Calculated properties

r2SCAN gives a (110) slab of Co₅TiSc₄ (No. 123) (remark: on (110), next to Co and Sc) an E_ads(dissociated CH₄, adjacent fragments, r2SCAN) of -1.25 eV.

r2SCAN predicts that a (041) slab of Sn₂Cd₄Sr (No. 65) (remark: on (041), C next to Sr, H to Sn) has an E_ads(dissociated CH₄, adjacent fragments, r2SCAN) of 2.08 eV.

r2SCAN predicts that a (110) slab of chalcopyrite GaAgSe₂ (No. 122) (remark: on (110), C next to Ga, H to Se) has an E_ads(dissociated CH₄, adjacent fragments, r2SCAN) of 0.53 eV.

r2SCAN predicts that the (20-1) surface of Sr3CuZn3 (C2/m) (remark: on (20−1), C next to Sr, H to Cu) has an E_ads(dissociated CH₄, adjacent fragments, r2SCAN) of 0.32 eV.

r2SCAN gives a (312) slab of Ni₇Fe₅ (No. 12) (remark: on (312), next to Fe and Ni) an E_ads(dissociated CH₄, adjacent fragments, r2SCAN) of 0.31 eV.

r2SCAN predicts that a (100) slab of alpha-VSr₂O₄ (No. 139) (remark: on (100), C next to Sr, H to O) has an E_ads(dissociated CH₄, adjacent fragments, r2SCAN) of 0.22 eV.

r2SCAN gives a (012) slab of InAgTeSe (No. 24) (remark: on (012), C next to In, H to Se) an E_ads(dissociated CH₄, adjacent fragments, r2SCAN) of 0.51 eV.

r2SCAN gives a (001) slab of IrNi₃Sc₄ (No. 47) (remark: on the second side of (001), next to Ni and Sc) an E_ads(dissociated CH₄, adjacent fragments, r2SCAN) of -0.71 eV.

r2SCAN predicts that a (103) slab of Zr₂ScN₃ (No. 71) (remark: on (103), C next to Zr, H to N) has an E_ads(dissociated CH₄, adjacent fragments, r2SCAN) of 0.85 eV.